{"formula": "orthorhombic Sc3Co4Pd2In2Sn(0 1 0) surface", "sg": "Immm", "xc": "r²SCAN+rVV10", "surface energy σ [J m⁻²]": 1.69}
{"formula": "SmPtGeBr7", "sg": "P-1", "xc": "r²SCAN+rVV10", "mass density [g/cm³]": 5.07, "ΔE vs. competing phases [meV/atom]": 50}
{"formula": "tetragonal CoGa2", "sg": "P4/mmm", "xc": "DFT-r2SCAN", "E_f [eV/atom]": -0.16}
{"formula": "PtSnS2", "sg": "C2/c", "xc": "r²SCAN+rVV10", "net magnetization [μ_B/atom]": 0.00}
{"formula": "VGaSi2", "sg": "Immm", "xc": "DFT-r2SCAN", "max. atomic moment [μB]": 1.16, "magnetization [T]": 0.00, "absolute spin polarisation at the Fermi level [%]": 0.00}
{"formula": "tetragonal LiLu(NO3)4", "sg": "I-4", "xc": "DFT-HSE06", "calculated smallest valence-to-conduction band separation at the same k-point [eV]": 5.75, "mass density [g/cm³]": 1.39, "ΔE vs. competing phases [meV/atom]": 8}
{"formula": "tetragonal ZnGeSb2", "sg": "P-4m2", "xc": "DFT-r2SCAN", "net magnetization [μ_B/atom]": 0.00}
{"formula": "tetragonal CuMg2GaS4", "sg": "I-42m", "xc": "DFT-r2SCAN", "E_f [eV/atom]": -1.16}